DFT results

* the reaction Ta(NH2)I* → TaI* + NH2* on N-terminated ε-TaN(10-11): harmonic transition-state theory on r2SCAN+rVV10//rev-vdW-DF2 (remark: the same calculation in rev-vdW-DF2 missed its lab check on barriers) log10 of the forward rate constant in s⁻¹ (200 °C) 5.5, log10 of the forward rate constant in s⁻¹ (300 °C) 6.8, log10 of the forward rate constant in s⁻¹ (400 °C) 7.7, log10 of the backward rate constant in s⁻¹ (300 °C, per site at unit coverages) 6.5
* dissociation of adsorbed NiF into adsorbed Ni and F on Si-terminated NiSi2(111): harmonic transition-state theory on rev-vdW-DF2 (remark: this method missed its lab check on barriers; the saddle is mainly another motion than the bond's breaking) log10 of the forward rate constant in s⁻¹ (200 °C) 12.0, log10 of the forward rate constant in s⁻¹ (300 °C) 12.0, log10 of the forward rate constant in s⁻¹ (400 °C) 12.0, log10 of the backward rate constant in s⁻¹ (300 °C, per site at unit coverages) -1.0
* reaction Ti(N(CH3)2)2N* + H* → Ti(N(CH3)2)N* + HN(CH3)2* on N/Ti-terminated TiN(100): harmonic transition-state theory on rev-vdW-DF2 (remark: this method missed its lab check on barriers; the saddle is only one stage's, and another may be higher; DFT didn't follow the whole path) log10 of the forward rate constant in s⁻¹ (200 °C, per site at unit coverages) -3.2, log10 of the forward rate constant in s⁻¹ (300 °C, per site at unit coverages) -0.3, log10 of the forward rate constant in s⁻¹ (400 °C, per site at unit coverages) 1.8, log10 of the backward rate constant in s⁻¹ (300 °C, per site at unit coverages) 8.7
* elementary step SiClF* + * → SiF* + Cl* on Mo5Si3(110) with Si termination: harmonic transition-state theory on optB88-vdW//rev-vdW-DF2 (remark: the same calculation in rev-vdW-DF2 missed its lab check on barriers) log10 of the forward rate constant in s⁻¹ (200 °C) 3.6, log10 of the forward rate constant in s⁻¹ (300 °C) 5.2, log10 of the forward rate constant in s⁻¹ (400 °C) 6.3, log10 of the backward rate constant in s⁻¹ (300 °C, per site at unit coverages) 3.4
* cyclo[C(CH2CH3)(O)CCCHCHCH](ads) → CH3CH2C(O)CCCHCHCH(ads) on Mo(321): harmonic transition-state theory on r2SCAN+rVV10//rev-vdW-DF2 (remark: the same calculation in rev-vdW-DF2 missed its lab check on barriers) log10 of the forward rate constant in s⁻¹ (200 °C) 8.7, log10 of the forward rate constant in s⁻¹ (300 °C) 9.5, log10 of the forward rate constant in s⁻¹ (400 °C) 10.0, log10 of the backward rate constant in s⁻¹ (300 °C) 5.2
* elementary step SiI2* + * → SiI* + I* on TaSi2(10-12) with Si termination: harmonic transition-state theory on optB88-vdW//rev-vdW-DF2 (remark: the same calculation in rev-vdW-DF2 missed its lab check on barriers) log10 of the forward rate constant in s⁻¹ (200 °C) 12.4, log10 of the forward rate constant in s⁻¹ (300 °C) 12.5, log10 of the forward rate constant in s⁻¹ (400 °C) 12.5, log10 of the reaction probability per collision from the gas (300 °C) 0.0
* the reaction MoCl* + H* → Mo* + HCl* on Si-terminated Mo3Si(110): harmonic transition-state theory on rev-vdW-DF2 (remark: this method missed its lab check on barriers) log10 of the forward rate constant in s⁻¹ (200 °C, per site at unit coverages) -5.5, log10 of the forward rate constant in s⁻¹ (300 °C, per site at unit coverages) -2.1, log10 of the forward rate constant in s⁻¹ (400 °C, per site at unit coverages) 0.3, log10 of the backward rate constant in s⁻¹ (300 °C, per site at unit coverages) 12.6
* the reaction Ru(dmbd)(CO)3* → Ru(CO)3* + dmbd* on Ru(0001) precovered with 7.5 O per nm², 1.59 nm² cell, dmbd: 2,3-dimethylbutadiene: harmonic transition-state theory on r2SCAN+rVV10//rev-vdW-DF2 (remark: the same calculation in rev-vdW-DF2 missed its lab check on clean surfaces' barriers; an adsorbed state may be short-lived; a lower path may have been missed; only an estimate, as no saddle converged; may be too fast, as any rise to the separated fragments isn't counted) log10 of the forward rate constant in s⁻¹ (200 °C) -4.8, log10 of the forward rate constant in s⁻¹ (300 °C) -1.2, log10 of the forward rate constant in s⁻¹ (400 °C) 1.3
* cyclo[CH(O)CHCHCHCH](ads) → CHCHCHCHCHO(ads) on Ir(111): harmonic transition-state theory on RPBE//rev-vdW-DF2 log10 of the forward rate constant in s⁻¹ (200 °C) 5.6, log10 of the forward rate constant in s⁻¹ (300 °C) 7.0, log10 of the forward rate constant in s⁻¹ (400 °C) 8.0, log10 of the backward rate constant in s⁻¹ (300 °C) 6.2
* the reaction N2O* → N2* + O* on Co(0001): harmonic transition-state theory on r2SCAN+rVV10//rev-vdW-DF2 (remark: the same calculation in rev-vdW-DF2 missed its lab check on barriers) log10 of the forward rate constant in s⁻¹ (200 °C) 12.9, log10 of the forward rate constant in s⁻¹ (300 °C) 12.8, log10 of the forward rate constant in s⁻¹ (400 °C) 12.8, log10 of the backward rate constant in s⁻¹ (300 °C, per site at unit coverages) -13.2, log10 of the reaction probability per collision from the gas (300 °C) 0.0
* scission of surface-bound SiHN(CH3)2 into surface-bound N(CH3)2 and SiH on the Co/Si termination of CoSi(100): harmonic transition-state theory on rev-vdW-DF2 (remark: this method missed its lab check on barriers) log10 of the forward rate constant in s⁻¹ (200 °C) 3.4, log10 of the forward rate constant in s⁻¹ (300 °C) 5.2, log10 of the forward rate constant in s⁻¹ (400 °C) 6.4, log10 of the backward rate constant in s⁻¹ (300 °C, per site at unit coverages) 5.8
* elementary step CH3C(CH)CH3* + * → CH3C(C)CH3* + H* on Al3Ti(110) with Al termination: harmonic transition-state theory on r2SCAN+rVV10//rev-vdW-DF2 (remark: the same calculation in rev-vdW-DF2 missed its lab check on barriers) log10 of the forward rate constant in s⁻¹ (200 °C) 8.5, log10 of the forward rate constant in s⁻¹ (300 °C) 9.3, log10 of the forward rate constant in s⁻¹ (400 °C) 9.9, log10 of the backward rate constant in s⁻¹ (300 °C, per site at unit coverages) 10.9
* surface reaction CH3CCH2(ads) → CH3CCH(ads) + H(ads) on C49-TiSi2(021) with Si termination (lattice parameters a < c < b): harmonic transition-state theory on optB88-vdW//rev-vdW-DF2 (remark: the same calculation in rev-vdW-DF2 missed its lab check on barriers) log10 of the forward rate constant in s⁻¹ (200 °C) 7.9, log10 of the forward rate constant in s⁻¹ (300 °C) 8.7, log10 of the forward rate constant in s⁻¹ (400 °C) 9.4, log10 of the backward rate constant in s⁻¹ (300 °C, per site at unit coverages) 8.0
* reaction Cu(P(CH3)3)(Cp)* + O* → Cu(cyclo[CCHCHCHCH])(P(CH3)3)* + OH* on Cu(111): harmonic transition-state theory on RPBE//rev-vdW-DF2 (remark: a lower minimum lies just before the saddle) log10 of the forward rate constant in s⁻¹ (200 °C, per site at unit coverages) 7.9, log10 of the forward rate constant in s⁻¹ (300 °C, per site at unit coverages) 8.8, log10 of the forward rate constant in s⁻¹ (400 °C, per site at unit coverages) 9.4
* elementary step Al(N(CH3)2)(acac)_ad → Al(acac)_ad + N(CH3)2_ad on the Al/Sc-terminated (111) face of Al3Sc, acac: acetylacetonate: harmonic transition-state theory on RPBE//rev-vdW-DF2 log10 of the forward rate constant in s⁻¹ (200 °C) 3.0, log10 of the forward rate constant in s⁻¹ (300 °C) 4.7, log10 of the forward rate constant in s⁻¹ (400 °C) 5.9, log10 of the backward rate constant in s⁻¹ (300 °C, per site at unit coverages) 6.1
* surface reaction AlCl4* → AlCl3* + Cl* on the Al-terminated γ-TiAl(110) surface: harmonic transition-state theory on rev-vdW-DF2 (remark: this method missed its lab check on barriers) log10 of the forward rate constant in s⁻¹ (200 °C) 12.2, log10 of the forward rate constant in s⁻¹ (300 °C) 12.2, log10 of the forward rate constant in s⁻¹ (400 °C) 12.2, log10 of the backward rate constant in s⁻¹ (300 °C, per site at unit coverages) 9.4
* elementary step SiCl3I* + * → SiCl3* + I* on NbSi2(10-12) with Si termination: harmonic transition-state theory on rev-vdW-DF2 (remark: this method missed its lab check on barriers) log10 of the forward rate constant in s⁻¹ (200 °C) 10.3, log10 of the forward rate constant in s⁻¹ (300 °C) 10.7, log10 of the forward rate constant in s⁻¹ (400 °C) 11.0, log10 of the backward rate constant in s⁻¹ (300 °C, per site at unit coverages) -1.8, log10 of the reaction probability per collision from the gas (300 °C) -1.3
* CH2CO* fragmentation step giving CH2* + CO* on an W(110) slab: harmonic transition-state theory on r2SCAN+rVV10//rev-vdW-DF2 (remark: the same calculation in rev-vdW-DF2 missed its lab check on barriers) log10 of the forward rate constant in s⁻¹ (200 °C) 6.7, log10 of the forward rate constant in s⁻¹ (300 °C) 7.8, log10 of the forward rate constant in s⁻¹ (400 °C) 8.6, log10 of the backward rate constant in s⁻¹ (300 °C, per site at unit coverages) 3.5, log10 of the reaction probability per collision from the gas (300 °C) 0.0
* elementary step AlHF* → AlH* + F* at the Al/Rh-terminated (110) surface of RhAl: harmonic transition-state theory on optB88-vdW//rev-vdW-DF2 (remark: the same calculation in rev-vdW-DF2 missed its lab check on barriers; a bond is so stretched that an adsorbate may be little more than its pieces) log10 of the forward rate constant in s⁻¹ (200 °C) -1.0, log10 of the forward rate constant in s⁻¹ (300 °C) 1.4, log10 of the forward rate constant in s⁻¹ (400 °C) 3.0
* Rh(CH2CHCH2)* + H* → Rh* + CH3CHCH2* on Rh(111): harmonic transition-state theory on rev-vdW-DF2 (remark: this method missed its lab check on barriers; the saddle is only one stage's, and another may be higher; DFT didn't follow the whole path) log10 of the forward rate constant in s⁻¹ (200 °C, per site at unit coverages) 3.7, log10 of the forward rate constant in s⁻¹ (300 °C, per site at unit coverages) 5.2, log10 of the forward rate constant in s⁻¹ (400 °C, per site at unit coverages) 6.3, log10 of the backward rate constant in s⁻¹ (300 °C, per site at unit coverages) 10.8
* the reaction Si2H6* → SiH3SiH2* + H* on Si-terminated tetragonal MoSi2(112) precovered with 19.4 Mo per nm², 1.24 nm² cell: harmonic transition-state theory on r2SCAN+rVV10//rev-vdW-DF2 (remark: the same calculation in rev-vdW-DF2 missed its lab check on clean surfaces' barriers; the surface itself rearranges; the layer rearranges into a lower form than its reference; an adsorbed state may be short-lived; it may split as it lands; only an estimate, as no saddle converged) log10 of the forward rate constant in s⁻¹ (200 °C) 12.6, log10 of the forward rate constant in s⁻¹ (300 °C) 12.7, log10 of the forward rate constant in s⁻¹ (400 °C) 12.8
* scission of surface-bound Si3H8 into surface-bound SiH3SiH2 and SiH3 on the Ni/Si termination of NiSi(111): harmonic transition-state theory on optB88-vdW//rev-vdW-DF2 (remark: the same calculation in rev-vdW-DF2 missed its lab check on barriers) log10 of the forward rate constant in s⁻¹ (200 °C) 3.1, log10 of the forward rate constant in s⁻¹ (300 °C) 4.5, log10 of the forward rate constant in s⁻¹ (400 °C) 5.4, log10 of the backward rate constant in s⁻¹ (300 °C, per site at unit coverages) -7.8, log10 of the reaction probability per collision from the gas (300 °C) -6.5
* the reaction Al(CH3CH(CH2)CH3)Br* → AlBr* + CH3CH(CH2)CH3* on Al-terminated Al3Ta(110): harmonic transition-state theory on rev-vdW-DF2 (remark: this method missed its lab check on barriers) log10 of the forward rate constant in s⁻¹ (200 °C) 0.8, log10 of the forward rate constant in s⁻¹ (300 °C) 2.8, log10 of the forward rate constant in s⁻¹ (400 °C) 4.2
* the reaction MoNCl* → MoCl* + N* on Mo/N-terminated β-Mo2N(001): harmonic transition-state theory on optB88-vdW//rev-vdW-DF2 (remark: the same calculation in rev-vdW-DF2 missed its lab check on barriers; the surface itself rearranges) log10 of the forward rate constant in s⁻¹ (200 °C) 3.9, log10 of the forward rate constant in s⁻¹ (300 °C) 5.5, log10 of the forward rate constant in s⁻¹ (400 °C) 6.6, log10 of the backward rate constant in s⁻¹ (300 °C, per site at unit coverages) 8.3
* cleavage of CH3C(CH2)NCHCNC* into CH3C(CH2)NCHC* and CN* on δ-Ni2Si(100) terminated by Ni (axis convention b < a < c): harmonic transition-state theory on optB88-vdW//rev-vdW-DF2 (remark: the same calculation in rev-vdW-DF2 missed its lab check on barriers) log10 of the forward rate constant in s⁻¹ (200 °C) 4.9, log10 of the forward rate constant in s⁻¹ (300 °C) 6.4, log10 of the forward rate constant in s⁻¹ (400 °C) 7.4
* reaction Ir(Cp)* → Ir(cyclo[CCHCHCHCH])* + H* on Al/Ir-terminated IrAl(110): harmonic transition-state theory on optB88-vdW//rev-vdW-DF2 (remark: the same calculation in rev-vdW-DF2 missed its lab check on barriers) log10 of the forward rate constant in s⁻¹ (200 °C) -0.4, log10 of the forward rate constant in s⁻¹ (300 °C) 1.7, log10 of the forward rate constant in s⁻¹ (400 °C) 3.2, log10 of the backward rate constant in s⁻¹ (300 °C, per site at unit coverages) 4.4
* the reaction Ni(EtCp)2* + O* → Ni(cyclo[C(CHCH3)CHCHCHCH])(EtCp)* + OH* on Ni(111): harmonic transition-state theory on RPBE//rev-vdW-DF2 (remark: the barrier may be too low, as DFT didn't follow the whole path) log10 of the forward rate constant in s⁻¹ (200 °C, per site at unit coverages) 2.6, log10 of the forward rate constant in s⁻¹ (300 °C, per site at unit coverages) 4.4, log10 of the forward rate constant in s⁻¹ (400 °C, per site at unit coverages) 5.6, log10 of the backward rate constant in s⁻¹ (300 °C, per site at unit coverages) 5.4
* reaction Al(CH3CH(CH2)CH3)2(Me-amd)* → Al(CH3CH(CH2)CH3)2* + Me-amd* on Al-terminated θ-CuAl2(001), Me-amd: N,N'-dimethylacetamidinate: harmonic transition-state theory on RPBE//rev-vdW-DF2 (remark: the path may rise further; only an estimate, as no saddle converged; the reactant is unbound in this method, so this means little) log10 of the forward rate constant in s⁻¹ (200 °C) 2.0, log10 of the forward rate constant in s⁻¹ (300 °C) 3.9, log10 of the forward rate constant in s⁻¹ (400 °C) 5.3
* elementary step CH3I* → CH3* + I* at the Al/Co-terminated (110) surface of CoAl: harmonic transition-state theory on rev-vdW-DF2 (remark: this method missed its lab check on barriers; the program warned about an electronic state) log10 of the forward rate constant in s⁻¹ (200 °C) 8.3, log10 of the forward rate constant in s⁻¹ (300 °C) 9.2, log10 of the forward rate constant in s⁻¹ (400 °C) 9.8, log10 of the backward rate constant in s⁻¹ (300 °C, per site at unit coverages) -5.0, log10 of the reaction probability per collision from the gas (300 °C) 0.0
* dissociation of CH2NH2* into CHNH2* and H* on the Si-terminated HfSi(210) surface (lattice parameters b < c < a): harmonic transition-state theory on optB88-vdW//rev-vdW-DF2 (remark: the same calculation in rev-vdW-DF2 missed its lab check on barriers) log10 of the forward rate constant in s⁻¹ (200 °C) 5.4, log10 of the forward rate constant in s⁻¹ (300 °C) 6.7, log10 of the forward rate constant in s⁻¹ (400 °C) 7.6, log10 of the backward rate constant in s⁻¹ (300 °C, per site at unit coverages) 4.5
* the reaction SiH3CH2CHCH2* → SiH2CH2CHCH2* + H* on Si-terminated PtSi(011) (axes b < a < c): harmonic transition-state theory on rev-vdW-DF2 (remark: this method missed its lab check on barriers; the saddle has no imaginary mode on a rigid slab; the barrier may be too low, as DFT didn't follow the whole path) log10 of the forward rate constant in s⁻¹ (200 °C) 8.2, log10 of the forward rate constant in s⁻¹ (300 °C) 8.7, log10 of the forward rate constant in s⁻¹ (400 °C) 9.1, log10 of the backward rate constant in s⁻¹ (300 °C, per site at unit coverages) 1.3, log10 of the reaction probability per collision from the gas (300 °C) 0.0
* RuO3(OH)* + H* → RuO3* + H2O* on Al-terminated RuAl(100): harmonic transition-state theory on r2SCAN+rVV10//rev-vdW-DF2 (remark: the same calculation in rev-vdW-DF2 missed its lab check on barriers; a much lower path may exist; probably too high; only an estimate, as no saddle converged) log10 of the forward rate constant in s⁻¹ (200 °C, per site at unit coverages) -10.2, log10 of the forward rate constant in s⁻¹ (300 °C, per site at unit coverages) -5.9, log10 of the forward rate constant in s⁻¹ (400 °C, per site at unit coverages) -2.8, log10 of the backward rate constant in s⁻¹ (300 °C, per site at unit coverages) 3.5